First-principles data

- orthorhombic PbGeAs₂ (Fdd2): DFT (PBEsol) mass per unit volume 7.338 g/cc, mean nearest-neighbor separation 2.574 angstrom, a 8.128 angstrom, b 10.72 angstrom, mean Pb-site bond distance (CN = 4) 2.914 angstrom
- monoclinic AsSeCl (P2₁/m): rev-vdW-DF2 a 6.064 angstrom, b 3.735 angstrom, c lattice constant 6.490 angstrom, mass per unit volume 4.278 g/cc, mean nearest-neighbor separation 2.616 angstrom, β (conventional cell) 91.00 °
- rhombohedral Ba₂Rh₂Zn (R3̄m): PET-OMat-S (machine-learned potential) c11 68.08 GPa, c12 27.51 GPa, c13 -1.03 GPa, c33 16.13 GPa, c44 -1.38 GPa
- rhombohedral AuTaF₆ (R3̄): r2SCAN meta-GGA enthalpy of formation -2.68 eV atom⁻¹